First-principles data

r2SCAN meta-GGA predicts that Mn2FePtPd4 (Pmm2) (remark: not the ground state) has a total magnetic moment per atom of 1.64 μ_B/atom.

DFT (PBEsol) gives orthorhombic PdAuBi8 (C222, no. 21) (-2.25% uniaxial deformation along [010], cell otherwise fixed) a ⟨dNN⟩ of 2.903 angstrom, a minimum first-shell distance around Bi of 2.878 angstrom and a longest Bi bond length in the first coordination shell of 3.595 angstrom.

RPBE predicts that HfSiO4 (P2) (+1.5% shear strain between [001] and [010]) (remark: doubtful) has a me* of 1.89 m_e.

DFT (PBE) gives monoclinic PtNi3SiGe3 (Pm, no. 6) (biaxially strained by +1.6% in the (001) plane) an atomic volume of 14.5 Å³/atom.

DFT-LDA gives a nanosheet of SnSSe (remark: doubtful) a VBM depth below vacuum of 6.43 eV.

r2SCAN meta-GGA predicts that a nanosheet of CrGaS2Br2 has a total magnetic moment per atom of 0.50 μ_B/atom.

DFT (PBEsol) gives CrTeO6 (P4mm) a D(E) averaged from about 0.2 eV below to about 0.2 eV above EF of 0.137 states/eV per atom.

PET-OMat-S (machine-learned potential) gives orthorhombic ZrMo3N4 (Cmmm, no. 65) (remark: without LO-TO splitting) a maximum zone-center phonon frequency (no LO-TO splitting) of 559 cm⁻¹.